Computed values

According to r²SCAN+rVV10, Li2PtSn2 (I41/amd) has an elastic shear modulus of 28 GPa and a Young's modulus of elasticity of 74 GPa. At the r2SCAN level, a (111) slab of yttrium metaborate (YB3O6) (C2) shows a specific surface energy of 0.73 J/m2. According to r²SCAN+rVV10, Ba3CaGe2 (Ibam) has a net spin moment of 0.00 Bohr magnetons per atom. According to r2SCAN, FeRh5Al4 (P4/mmm) has an average formation energy E_f for a vacancy set of 1.09 eV. At the r2SCAN level, a (101) slab of TmAgMo2O8 (P4/nnc) shows a specific surface energy of 0.45 J/m2. According to r2SCAN, TaReSi (P-62m) has a density of 14.84 g/cc, an energy relative to competing phases of 22 meV atom⁻¹, an E_coh of 7.25 eV/atom and a N(E_F) of 0.73 per eV per atom. According to r2SCAN, Ca24FeRu5O36 (P-3) has a bulk modulus of 119 GPa. According to r²SCAN+rVV10, SrZrSe3 (Pnma) has a density of 5.36 g/cc, an energy relative to competing phases of 0 meV atom⁻¹ and an E_coh of 5.10 eV/atom. According to r²SCAN+rVV10, LiTi2Cl6 (P-31m) has an atomic volume of 21.3 Å³/atom. According to r2SCAN, the (010) surface of Ti2Ta4Nb5 (P-1) has a specific surface energy of 2.47 J/m2. According to r²SCAN+rVV10, Ag2Al2SeS3 (C2) has a DOS effective mass of electrons m_de of 0.23 m0, a DOS effective mass m_d* for holes of 4.54 m0, a smallest vertical gap to the next band up among states near the conduction band edge of 0.68 eV, a minimum directional electron effective mass of 0.22 m0, an electron effective mass in the heaviest direction of 0.24 m0 and an absolute CBM offset between spin channels of 0.00 eV. At the r²SCAN+rVV10 level, CrB-type HfAl shows an elongation of the crystal's equilibrium form of 1.01, a Wulff shape flatness of 1.035, an area fraction of the dominant facet family in the Wulff shape of 38 %, a Wulff-averaged surface energy of 2.13 J/m2, an E_form (5 nm NP) of -0.139 eV/atom and a Wulff shape sphericity Ψ of 0.95. According to r2SCAN, ScPdSi (Pnma) has a formation energy from the elements of -1.01 eV/atom. At the r²SCAN+rVV10 level, HgCdTe2 (P-4m2) shows an elongation of the crystal's equilibrium form of 1, a Wulff shape flatness of 1.33, an area fraction of the dominant facet family in the Wulff shape of 34 %, a Wulff-averaged surface energy of 0.296 J/m2, an E_form (5 nm NP) of -0.249 eV/atom and a Wulff shape sphericity Ψ of 0.91. According to r²SCAN+rVV10, a (041) slab of Sc5W2C7 (Cmmm) has a specific surface energy of 1.83 J/m2. At the r2SCAN level, a (11-24) slab of YCuGe (P63/mmc) shows a work function of 3.75 eV. According to HSE06, LiScGeO4 (Pnma) has a formation energy from the elements of -2.59 eV/atom. At the rev-vdW-DF2 level, BiTe2 (C2/m) shows a density of 7.41 g/cc and an energy relative to competing phases of 54 meV atom⁻¹. According to r2SCAN, NaTl (Fd-3m) has a bulk modulus of 24 GPa. At the HSE06 level, Ba3MoN4 (Pbca) shows a formation energy from the elements of -0.90 eV/atom. At the HSE06 level, Sr16Co7ScNb8O48 (Fm-3m) shows a net spin moment of 0.00 Bohr magnetons per atom. At the r²SCAN+rVV10, against HSE06's band edges level, a substitutional lithium impurity at the magnesium site in MgCd3Te4 (P-43m) shows an acceptor level above the VBM of 0.16 eV, a trap depth of the deepest defect level, relative to the nearest band edge of 0.16 eV, a defect-related photoluminescence (PL) peak energy of 1.49 eV and a classical energy barrier to non-radiative capture at the defect of 1.60 eV. At the r2SCAN level, HfWO4 (Cmmm) (remark: the magnetic order is undecided) shows a maximum magnetic moment on an individual atom of 0.94 Bohr magnetons, a μ_0M_s of 0.32 T, an abs(P(E_F)) of 100 % and a min(E_non-FM) − E_FM of -2 meV per magnetic atom. At the r2SCAN level, ZnTiNb2O8 (P2) shows a formation energy from the elements of -2.81 eV/atom. According to derived from a search for surface states (r²SCAN), CdBeS2 (I-42d) (remark: may differ on a face or cut of like energy) has a surface-to-bulk band gap ratio (semilocal DFT) of 100 %. According to G0W0@r²SCAN, K2SrNb5SbCl18 (P1) (start: r²SCAN) has a minimum direct G0W0 band gap (r2SCAN starting point) of 2.25 eV and a minimum direct gap minus fundamental gap from G0W0 on top of r2SCAN of 0.02 eV. At the r2SCAN level, NiIrO4 (Cmmm) shows a formation energy from the elements of -0.96 eV/atom. According to the study of doping limits (r²SCAN, against HSE06's band edges), actinium oxide (Ac2O3) (P-3m1) has an upper limit of the Fermi level under n-type doping, measured down from the CBM of -0.17 eV and a p-type Fermi-level pinning energy above the valence-band maximum of 0.96 eV. According to r²SCAN+rVV10, P2Te4O13 (P21/c) has a bulk modulus of 50 GPa. At the r²SCAN+rVV10 level, Y2O2(O2) (C2/m) shows a net spin moment of 0.00 Bohr magnetons per atom. According to r²SCAN+rVV10, Sc6Te2Se (Pnma) has a density of 4.99 g/cc, an energy relative to competing phases of 2 meV atom⁻¹, an E_coh of 4.71 eV/atom and a N(E_F) of 0.73 per eV per atom. At the r²SCAN+rVV10 level, Ca2Ga2GeO7 (P21) shows a density of 4.21 g/cc, an energy relative to competing phases of 39 meV atom⁻¹ and an E_coh of 5.41 eV/atom.